Simulation summary

* LaCr2Ge2C in P4/mmm: PBEsol density of states within about 0.4 eV of the Fermi level 0.716 states/eV per atom, spin polarisation near the Fermi level 3.02 %, largest spin moment on one atom 0.537 μB
* Hf3STe5 in P3m1, substitutional Sb on the Te site (site 5 of 5), 1/20 substitution: r2SCAN density of states within about 0.4 eV of the Fermi level 0.204 states/eV per atom
* CuSn2 in Fm-3m, Pb substituting for Sn, 1 in 16: HSE06 (remark: doubtful) density of states within about 0.4 eV of the Fermi level 0.422 states/eV per atom
* Ti6FeCo in C2/m: optPBE-vdW density of states within about 0.4 eV of the Fermi level 1.199 states/eV per atom
* TaW3Mo4 in P2/m: LDA density of states within about 0.4 eV of the Fermi level 0.504 states/eV per atom
* VWRu2Ni4Si10 in C2: r2SCAN-L density of states within about 0.4 eV of the Fermi level 0.300 states/eV per atom
* Zr3V2C5 in C2/m, substitutional Ge on the C site (next to 3 V and 3 Zr), 1/15 substitution: PBEsol density of states within about 0.4 eV of the Fermi level 0.330 states/eV per atom
* NbPtS4 in P2/m: r2SCAN+D3(BJ) density of states within about 0.4 eV of the Fermi level 0.486 states/eV per atom